Simulation summary

formula  space group  case  theory  remark  result
HfSeTe  Cm  antimony replacing tellurium (Sb_Te) (site 4 of 5), 1 in every 10 substituted  PET-MAD-S 1.6 (machine-learned potential)  doubtful: it includes the strain energy of another functional's geometry  substitution energy E_sub 1.68 eV
LaCoC2  Cc  Mn substituting for Co, 1 in 8  DFT (PBEsol)  doubtful: the moment doesn't fit the electron count, so bands are partly filled on this k-mesh  net μ_spin per cell 1.556 μB; maximum local spin moment 1.457 μB
Ba2Zn2O2SeTe  P3m1  N substituting for Se, 1 in 4  hybrid DFT (HSE06)  -  calculated largest energy gap near the Fermi level 2.596 eV; calculated gap between the highest occupied and lowest unoccupied levels 0.000 eV
Ga4NPAs2  I-42m  aluminum replacing gallium (Al_Ga), 1 in every 16 substituted  hybrid DFT (HSE06)  -  calculated largest energy gap near the Fermi level 1.079 eV; calculated gap between the highest occupied and lowest unoccupied levels 1.079 eV
Hg3Ni4Ge  Fmmm  -  DFT (PBEsol)  -  cell volume per atom 14.3 Å3/atom
ScYLa2O6  P21/c  (010) slab, slab thickness = 11.8 Å  TASK  doubtful: the result may have an error that comes from the set-up or the analysis  calculated E_gap 5.05 eV
In2CuPSe2  I-4m2  (100) slab, slab thickness = 8.2 Å  DFT (LDA)  doubtful: it includes the strain energy of another functional's geometry  surface energy γ 0.62 J/m^2
Cs2AgGaCl6  Fm-3m  (110) surface, 14.3 Å film  DFT (LDA)  -  CBM depth below vacuum 5.41 eV
ordered In0.6Al0.4P0.8Sb0.2  R3m  -  PET-OMAD-S (machine-learned potential)  -  formation energy per atom -0.23 eV/atom
Cr4BC  Fdd2  -  PBEsol+DMFT  -  calculated E_gap 0.00 eV
CrCuBaTe3  P21/m  -  DFT (PBEsol)  -  magnetic moment per atom 0.49 Bohr magnetons per atom
ordered Hf0.5Zr1.25Ti0.25CN  C2/m  -  DFT (PBEsol)  -  speed of sound (longitudinal, polycrystalline) 7.680 km/s; shear sound speed (polycrystalline) 4.645 km/s; θD from elastic constants 670.2 K